First-principles data

VASP (tuned hybrid, single points) gives h⁺ in SnO2 (rutile) at −2.5% and +2% strain an EST of 0.281 eV, a migration barrier of 0.351 eV and a vertical (optical) detrapping energy of 1.81 eV.
Our DFT code (PBEsol with a tuned U) gives a hole in MgO at strains of +0.5% and +0.5% an EST of 0.299 eV, a migration barrier of 0.390 eV and a vertical (optical) detrapping energy of 1.90 eV.